compound	case	method	remark	log10 of the fractional coverage of physisorbed or chemisorbed intact molecules in equilibrium with the gas at 250 °C, not counting reactions
non-crystalline SiO2 with 4.1 surface OH groups per square nanometer	(1-ethyl-1,4-cyclohexadiene)(ethylbenzene)ruthenium adsorbed on a full inhibitor layer of (dimethylamino)trimethylsilane (bound by SiMe3(NMe2) + H* → SiC3H9* + C2H7N; 2.8 per nm²), 1.45 nm² surface unit cell, gas-phase pressure of 10 Pa	transition-state theory on r2SCAN+rVV10	not checked against measurements; crowded by its periodic images; one patch of a glass that a learned potential made; the slab has a lower form; with estimated vibrations	-10.0